Simulation summary

Calculations on Li$_2$ZrCl$_6$ (space group #148) with rVV10 yield a stiffness matrix element C13 of 7.45 GPa, a stiffness matrix element C33 of 28.31 GPa, a stiffness matrix element C44 of 6.01 GPa and a ν (Hill average) of 0.271.
Calculations on NiBi$_2$ (space group #12) (pressurized to 1.5 GPa) with HSEsol yield a cell volume per atom of 22.1 A^3/atom.